First-principles data

## gaseous [GaH3]2
PBE0-D3(BJ) results
shortest centre–ligand Ga–H bond length: 1.538 Å
largest Ga-H separation between central Ga and a ligand H: 1.743 Å
partial charge on the central Ga from IAO population analysis: 0.39 e
QTAIM charge on the central Ga: 1.17 e
distance between the two central atoms: 2.570 Å

## gaseous [GaH2Me]2
PBE0-D3(BJ) results
shortest centre–ligand Ga–H bond length: 1.545 Å
largest Ga-H separation between central Ga and a ligand H: 1.750 Å
R(Ga-C), central atom-ligand: 1.949 Å
partial charge on the central Ga from IAO population analysis: 0.55 e
QTAIM charge on the central Ga: 1.22 e
distance between the two central atoms: 2.584 Å

## gaseous GaH3⁺, doublet, in loosely held pieces, cation of: gallium trihydride
ωB97X-D3(BJ) results
d_min(Ga–H): 1.524 Å

## gaseous GaH2(OMe)⁻, doublet, anion of: dihydrido(methoxo)gallium
ωB97X-D3(BJ) results
minimum center–ligand bond length r(Ga–H): 1.615 Å
maximum Ga–H distance (central atom to ligand): 1.628 Å
Ga–O separation: 1.889 Å
H–Ga–H angle: 115 degrees
narrowest H–Ga–O angle: 106 degrees
maximum H-Ga-O angle: 107 degrees

## gaseous GaH2(NH3)⁻, singlet, in loosely held pieces, anion of: amminedihydridogallium
ωB97X-D3(BJ) results
d_min(Ga–H): 1.711 Å
Ga–N separation: 3.130 Å

## gaseous GaH3(AsH3)⁻, doublet, in loosely held pieces, anion of: (arsine)trihydridogallium
ωB97X-D3(BJ) results
d_min(Ga–H): 1.611 Å
Ga–As separation: 3.771 Å

## gaseous GaH3(CO)⁺, doublet, cation of: carbonyltrihydridogallium
ωB97X-D3(BJ) results
minimum center–ligand bond length r(Ga–H): 1.520 Å
maximum Ga–H distance (central atom to ligand): 1.645 Å
Ga–C separation: 2.217 Å
narrowest C–Ga–H angle: 98 degrees
maximum C-Ga-H angle: 107 degrees
narrowest H–Ga–H angle: 62 degrees

## gaseous GaH2Cl⁺, doublet, cation of: chlorodihydridogallium
ωB97X-D3(BJ) results
minimum center–ligand bond length r(Ga–H): 1.519 Å
maximum Ga–H distance (central atom to ligand): 1.716 Å
Ga–Cl separation: 2.110 Å
narrowest Cl–Ga–H angle: 72 degrees
maximum Cl-Ga-H angle: 151 degrees
H–Ga–H angle: 137 degrees